DFT results

## pristine α-Al2O3(1-102), Br atom (bonded to Al of the surface; accepting an H bond from O) of reacted HBr (split into Br (on Al) and H (on O)), coverage 0.82 per nm²
PBEsol ΔSCF on r2SCAN+rVV10 geometries results
remark: not checked against measurements; other products may be lower
ΔBE(Br 3d5/2) vs. Br bonded to H in HBr(g): -3.46 eV

## solid C10H14GeN2 (SMILES CC(C)(C)[N]1[Ge][NH]c2ccccc21), molecular crystal, space group P-1, 16 formula units per primitive cell
PBE0-D4//rev-vdW-DF2 results
remark: the same calculation in rev-vdW-DF2 missed its lab check on differences between like compounds
static-lattice sublimation energy: 100.0 kJ mol⁻¹
approximate solid-to-gas enthalpy change at 298 K (static energy change − 2RT): 95.1 kJ mol⁻¹
D4 dispersion contribution to the static sublimation energy: 99.5 kJ mol⁻¹

## amorphous In-Ga-Zn oxide (In:Ga:Zn = 5:1:6), O atom (bonded to 1 In and 2 Zn; 2.08 Å from the defect) at an O vacancy (charge +2; the missing O was bonded to 1 In and 3 Zn; nearest metals Zn at 2.2 Å, In at 2.3 Å, Zn at 2.3 Å, Zn at 2.9 Å and Zn at 3.7 Å)
HSE06 on r2SCAN geometries results
remark: such values missed their lab check; a learned potential made the glass; includes a lasting rearrangement of the glass
electric quadrupole coupling constant C_Q of the O-17 nucleus: 4.47 MHz

## pristine Mo(110), band of the umbrella of CH3 bonded to Al and Mo (one mode per cell) at the reacting site after the step AlHMe2 → AlMe2* + H*, 1.1 nm² cell
rev-vdW-DF2 results
remark: not checked against measurements; the product may have lower forms
IR intensity per cell with the field normal to the surface: 0.0 km/mol

## amorphous In-Ga-Zn oxide (In:Ga:Zn = 10:1:1), O atom (neighbours In at 2.08 Å (which has 5 O), In at 2.18 Å (5 O), In at 2.25 Å (4 O), In at 2.37 Å (5 O); 2.96 Å from the defect) at an O vacancy holding one H (charge +1; as H on metal; the missing O was bonded to 2 In and 1 Ga; nearest metals In at 1.8 Å, In at 2.2 Å, Ga at 2.8 Å, In at 3.2 Å and In at 3.6 Å)
HSE06 ΔSCF on r2SCAN geometries results
remark: not checked against measurements; a learned potential made the glass; without the cell's charged background, about 0.2 eV higher per unit of positive charge
O 1s core-level binding energy shift relative to the O average in the defect-free film: 0.19 eV

## pristine (001) facet of monoclinic-phase ZrO2, etch step *ZrCl3 + *O + HCl(g) → *ZrCl3-Cl + *O-H (HCl splitting its H-Cl bond; once the site has reacted with 3 HCl), 1.07 nm² cell
r2SCAN+rVV10 results
remark: the surface is metastable, as it has a lower form
change in zero-point energy upon adsorption, before reaction: 0.05 eV

## β-Si3N4 (P6_3/m), P on the Si site, charge -3, P relaxed off the site, like an interstitial beside a vacancy, no free-carrier scattering, 1e20 defects/cm³
PBEsol (partly with r2SCAN force constants) + T-matrix and Boltzmann transport results
remark: the same calculation in r2SCAN missed its lab check on dopants that give free carriers; this method makes the pure crystal's conductivity far too high
average phonon-defect scattering rate at 2 THz due to the mass difference only: 0.0017 ns⁻¹
average phonon-defect scattering rate at 3 THz due to the mass difference only: 0.011 ns⁻¹
average phonon-defect scattering rate at 4 THz due to the mass difference only: 0.026 ns⁻¹
average phonon-defect scattering rate at 6 THz due to the mass difference only: 0.21 ns⁻¹
average phonon-defect scattering rate at 8 THz due to the mass difference only: 0.62 ns⁻¹
average phonon-defect scattering rate at 12 THz due to the mass difference only: 0.85 ns⁻¹

## normal-density amorphous SiO2 generated by bond switching, reaction Si-O + HCl → Si-Cl + H-O of one molecule with one Si-O bond, at one 1.63 Å bond picked for a low product, with the attacked Si bonded to 4 O, and the leaving O to 2 Si at an angle of 130° to the bond
r2SCAN on r2SCAN+rVV10 geometries results
remark: the same calculation in r2SCAN+rVV10 missed its lab check on reaction energies; the glass is a bond-switching model
ΔE_rxn (vs. free molecule + empty glass, negative = favourable): 0.04 eV